SnSe3 (P2_1/m); r²SCAN+rVV10, Reuss's bound at 300 K; Reuss bulk modulus KR at room temperature (r2SCAN): 17.5 GPa
Li3Ba2NbN4 (C2/c); DFT-r2SCAN; heat of formation: -1.0 eV per atom
SrSeO3 (Pnma); HSE06+D3; theoretical energy gap: 5.3 eV
NbAu3 (I4/mmm), (112) surface plane; r²SCAN+rVV10; vacuum work function: 4.9 eV
matlockite-type BaHCl; DFT-HSE06; theoretical smallest direct band-gap energy Eg,dir: 4.53 eV; D_calc: 4.12 g/cm3; energy above the convex hull of competing phases: -32 meV/atom [lab value: density 4.15 g/cm³ (PbFCl type)]
NiAs-type PdSb; r²SCAN, for the best-conducting or the mean polarisation; lowest plasmon energy for the electric field along the most conductive direction or averaged over directions: 14.95 eV
CaCr(PO4)2 (C2/m); r²SCAN+U; bulk elastic modulus: 86 GPa
MgCd2Te3 (Cc); perturbation theory (r²SCAN); ε_inf specified in the AMSET settings: 6.4
CuMg2GaSe4 (I-4); r²SCAN+rVV10; net magnetization: 0.0 μB per atom
Sr2CaAs2 (Ibam); r²SCAN+rVV10; volume per atom: 32 A^3/atom
cubic BaTiO3; HSE06 with independent particles; Abbe number νd calculated with HSE06 bands: 17.6; ε∞ (HSE06-IPA): 4.99; optical absorption coefficient at 193 nm (HSE06 bands): 82.94 per μm [lab value: BaTiO3 (P4mm): electronic permittivity 5.4]
Ca4CdS5 (R3m); DFT-r2SCAN; D_calc: 2.41 g/cm3; energy above the convex hull of competing phases: 272 meV/atom; E_coh: 4.28 eV per atom
Ti2Ga3Al (I-4m2), spin-orbit: if heavy; r²SCAN with the coupling to phonons; Sommerfeld coefficient γ (r2SCAN, SOC-corrected where applicable): 4.43 mJ/(mol K²)
Ta7W5 (Cmmm); DFT-r2SCAN; volume per atom: 17 A^3/atom
BiZrO4 (P-1); r²SCAN with the gap of HSE06, with independent particles; film extinction coefficient at 633 nm: 0.00; n_film(633 nm): 2.40
HfZr2C2 (Fddd); DFT-r2SCAN; heat of formation: -0.9 eV per atom